Calculated properties

formula; space group; case; theory; remark; result
CuAu-ordered GaAlN2; P-4m2; +3% uniaxial strain along [001]; PET-MAD-S 1.6+D3(BJ) (machine-learned potential); -; "total energy per atom referenced to zero strain 6.237 meV/atom; axial stress under uniaxial loading (tensile positive) 6.261 GPa"
InTe; Fm-3m; -3% uniaxial strain along [001], other dimensions held; PET-OMat-S (machine-learned potential); -; "total energy per atom referenced to zero strain 7.162 meV/atom; axial stress under uniaxial loading (tensile positive) -2.582 GPa"
α-tellurium dioxide; P4_12_12, #92; -1.2% [110] uniaxial strain; DFT-PBEsol; -; "total energy per atom referenced to zero strain 1.000 meV/atom; axial stress under uniaxial loading (tensile positive) -1.499 GPa"
Hf2 K1 La1 O6; I-42m, #121; +1.5% [001] uniaxial strain; vdW-DF; -; "total energy per atom referenced to zero strain 2.405 meV/atom; axial stress under uniaxial loading (tensile positive) 3.538 GPa"
HfSnO4; P2/c; -1.2% biaxial strain in the (010) plane; DFT-PBE; -; "total energy per atom referenced to zero strain 2.382 meV/atom; average of the two in-plane principal stresses (tension taken as positive) -2.090 GPa"
wurtzite aluminum nitride; -; -1% equibiaxial strain in (10-10); MEAM (force field); -; "total energy per atom referenced to zero strain 1.941 meV/atom; average of the two in-plane principal stresses (tension taken as positive) -2.819 GPa"
Al1 Ir1 Ru1 Ti1; P4mm, #99; +2% [110] uniaxial strain; DFT-PBEsol; -; "total energy per atom referenced to zero strain 5.075 meV/atom; axial stress under uniaxial loading (tensile positive) 6.297 GPa"
PbHgSeTe; P63mc; +1.6% biaxial strain in the (0001) plane; PET-OMAD-S+D3(BJ) (machine-learned potential); -; "total energy per atom referenced to zero strain 2.711 meV/atom; average of the two in-plane principal stresses (tension taken as positive) 0.818 GPa"
Fe3Co; R-3m; +1% uniaxial strain along [11-20], other dimensions held; EAM (force field); -; "total energy per atom referenced to zero strain 0.769 meV/atom; axial stress under uniaxial loading (tensile positive) 2.074 GPa"
Fe3Ni2; C2/m; +2.4% biaxial strain in the (100) plane, other dimensions held; DFT-PBEsol; doubtful; total energy per atom referenced to zero strain 15.56 meV/atom
GeSiO4; Cmmm; +1.6% biaxial strain in the (001) plane; DFT-PBE; -; "total energy per atom referenced to zero strain 4.827 meV/atom; average of the two in-plane principal stresses (tension taken as positive) 5.562 GPa"
K1 Rb1 S3; Cmc2_1, #36; +1.5% [001] uniaxial strain; DFT-PBEsol; -; "total energy per atom referenced to zero strain 0.247 meV/atom; axial stress under uniaxial loading (tensile positive) 0.234 GPa"
Sc3InN4; P-43m; -1% biaxial strain in the (111) plane; DFT-PBE; -; "total energy per atom referenced to zero strain 2.412 meV/atom; average of the two in-plane principal stresses (tension taken as positive) -2.474 GPa"
scandium aluminate perovskite; -; +2.4% equibiaxial strain in (001); rigid-ion Morse (force field); -; "total energy per atom referenced to zero strain 14.37 meV/atom; average of the two in-plane principal stresses (tension taken as positive) 9.675 GPa"
Hg1 Mg3 S2 Se2; P3m1, #156; -3% equibiaxial strain in (11-20); DFT-PBEsol; -; "total energy per atom referenced to zero strain 9.266 meV/atom; average of the two in-plane principal stresses (tension taken as positive) -1.822 GPa"
As2 O1 Sr4; I4/mmm, #139; -1.5% [110] uniaxial strain; revPBE; -; "total energy per atom referenced to zero strain 1.585 meV/atom; axial stress under uniaxial loading (tensile positive) -1.202 GPa"
MgCd3Se4; Amm2; -3% uniaxial strain along [100]; MACE-MPA-0+D3(BJ) (machine-learned potential); -; "total energy per atom referenced to zero strain 3.080 meV/atom; axial stress under uniaxial loading (tensile positive) -1.182 GPa"
As5 Nb6 P1; C2, #5; ε_biax = +3% in the (001) plane, all other strains zero; PET-OMAD-S (machine-learned potential); -; "total energy per atom referenced to zero strain 33.56 meV/atom; average of the two in-plane principal stresses (tension taken as positive) 9.912 GPa"
Co3 Ni1 Si8; Cmmm, #65; ε_biax = -4.5% in the (001) plane, all other strains zero; DFT-PBEsol; doubtful; total energy per atom referenced to zero strain 79.33 meV/atom
HfZrO4; Pc; -2.4% uniaxial strain along [001], other dimensions held; DFT-PBEsol; -; "total energy per atom referenced to zero strain 8.594 meV/atom; axial stress under uniaxial loading (tensile positive) -10.19 GPa"
rock-salt ScN; Fm-3m; +1% uniaxial strain along [001]; DFT-PBE; -; "total energy per atom referenced to zero strain 1.069 meV/atom; axial stress under uniaxial loading (tensile positive) 3.283 GPa"
HfZr3N4; Cmmm; -1.6% biaxial strain in the (010) plane; PET-OMat-S (machine-learned potential); -; "total energy per atom referenced to zero strain 11.38 meV/atom; average of the two in-plane principal stresses (tension taken as positive) -9.910 GPa"
Pt1 Se4 Sn1; -; 2D sheet, isotropic in-plane strain of -1%; PET-MAD-S 1.6 (machine-learned potential); -; "total energy per atom referenced to zero strain 2.289 meV/atom; mean in-plane 2D stress (positive = tensile) -0.894 N/m"
titanium dioxide; Fd-3m, #227; -1.2% equibiaxial strain in (001); LAK; -; "total energy per atom referenced to zero strain 1.600 meV/atom; average of the two in-plane principal stresses (tension taken as positive) -0.807 GPa"
rock-salt sodium fluoride; Fm-3m, #225; +2% equibiaxial strain in (001); DFT-r2SCAN; doubtful; total energy per atom referenced to zero strain 2.846 meV/atom
S4 Se1 Zn5; R3m, #160; -1% [0001] uniaxial strain; Stillinger-Weber (force field); -; "total energy per atom referenced to zero strain 0.561 meV/atom; axial stress under uniaxial loading (tensile positive) -0.896 GPa"
Al1 B1 N2; Pmc2_1, #26; uniaxially strained by +3% along [100], zero transverse strain; DFT-PBEsol; -; "total energy per atom referenced to zero strain 10.28 meV/atom; axial stress under uniaxial loading (tensile positive) 13.46 GPa"
As3 Ga8 P3 Sb2; Pm, #6; under +1.8% shear between [001] and [010]; DFT-r2SCAN; -; "total energy per atom referenced to zero strain 0.860 meV/atom; shear component of the stress tensor 0.658 GPa"
Li3Bi; P63/mmc; +1.6% uniaxial strain along [11-20]; PET-OMat-S (machine-learned potential); -; "total energy per atom referenced to zero strain 0.984 meV/atom; axial stress under uniaxial loading (tensile positive) 0.923 GPa"
Hf1 Si2 Ti1; Pmc2_1, #26; uniaxially strained by -3% along [010], zero transverse strain; MACE-MPA-0 (machine-learned potential); -; "total energy per atom referenced to zero strain 15.04 meV/atom; axial stress under uniaxial loading (tensile positive) -10.32 GPa"
Cu2 O4 Sn1 Zn1; P-3m1, #164; +2.25% equibiaxial strain in (0001); rigid-ion Morse (force field); -; "total energy per atom referenced to zero strain 8.881 meV/atom; average of the two in-plane principal stresses (tension taken as positive) 4.569 GPa"
Mn5Si3-type Y5Si3; -; -1.5% [0001] uniaxial strain; PET-OMAD-S (machine-learned potential); -; "total energy per atom referenced to zero strain 1.593 meV/atom; axial stress under uniaxial loading (tensile positive) -1.425 GPa"